Simulation summary

With transition-state theory with Eckart tunneling on PBE0-D3(BJ)//ωB97X-D3(BJ), we obtain for the gas-phase protolysis RuCl4 + (CH3)3CNH2 → Ru((CH3)3CNH)Cl3 + HCl (remark: the same calculation in ωB97M-V missed its lab check on rates; a ground state's spin is unsure) a log₁₀ of the second-order rate constant (cm³ molecule⁻¹ s⁻¹) in the infinite-pressure limit at 100 °C of -18.6, a log₁₀ of the second-order rate constant (cm³ molecule⁻¹ s⁻¹) in the infinite-pressure limit at 200 °C of -17.8, a log₁₀ of the second-order rate constant (cm³ molecule⁻¹ s⁻¹) in the infinite-pressure limit at 300 °C of -17.3 and a log₁₀ of the second-order rate constant (cm³ molecule⁻¹ s⁻¹) in the infinite-pressure limit at 400 °C of -16.9.
With transition-state theory with Eckart tunneling on r²SCAN-D4//ωB97X-D3(BJ), we obtain for the homogeneous gas-phase protolytic reaction between B(CH3)3 and HI producing BI(CH3)2 and CH4 (remark: the same calculation in ωB97M-V missed its lab check on rates) a log₁₀ of the second-order rate constant (cm³ molecule⁻¹ s⁻¹) in the infinite-pressure limit at 100 °C of -20.8, a log₁₀ of the second-order rate constant (cm³ molecule⁻¹ s⁻¹) in the infinite-pressure limit at 200 °C of -19.2, a log₁₀ of the second-order rate constant (cm³ molecule⁻¹ s⁻¹) in the infinite-pressure limit at 300 °C of -18.1 and a log₁₀ of the second-order rate constant (cm³ molecule⁻¹ s⁻¹) in the infinite-pressure limit at 400 °C of -17.3.